DFT results

[r2SCAN] ZrN (Fm-3m, no. 225), one S atom captured by the N monovacancy (remark: not checked against measurements; the lowest interstitial has a host atom off its site, which may take a high barrier to reach; in the undisturbed crystal it would dissolve less, bind to vacancies much more strongly and perhaps move faster; the small cell strains the interstitial, raising its energy): log₁₀ c_v for 50% S trapping at 100 °C (c_v in vacancies per host atom) = -77.9, log₁₀ c_v for 50% S trapping at 400 °C (c_v in vacancies per host atom) = -42.7, log₁₀ c_v for 50% S trapping at 800 °C (c_v in vacancies per host atom) = -26.4